With r²SCAN, we obtain for an O atom (bonded to 1 In, 1 Ga and 1 Zn; 3.71 Å from the defect) at an O vacancy holding one H (charge -1; as H on metal; the missing O was bonded to 2 In, 1 Ga and 1 Zn; nearest metals In at 1.9 Å, Ga at 1.9 Å, Zn at 2.0 Å, In at 2.7 Å and Ga at 3.6 Å) in melt-quenched amorphous InGaZnO4 (quench rate 270 K/ps) (remark: such values missed their lab check; a learned potential made the glass; it may ionize in a larger cell; metals trap two of the electrons, and in HSE06 such forms are almost never as stable as charge +1) a quadrupole coupling C_Q of ¹⁷O of 5.56 MHz and a field-gradient asymmetry η of 0.50.